Simulation summary

According to ωB97X-D3(BJ), the product complex of the gas-phase ligand exchange Ir(acac)(cod) + Al(CH3)3 → Ir(CH3)(cod) + Al(acac)(CH3)2 (singlet; acac: acetylacetonate, cod: 1,5-cyclooctadiene) has a distance between the Ir and O atoms whose bond is broken in the reaction of 3.42 Å, a MBO(Ir–O) for the bond broken during the reaction of 0.00, a distance between the Al and C atoms whose bond is broken in the reaction of 2.90 Å, a MBO(Al–C) for the bond broken during the reaction of 0.18, an Ir–C distance (bond formed in the reaction) of 2.08 Å and a Mayer bond index of the Ir-C bond that the reaction creates of 0.89.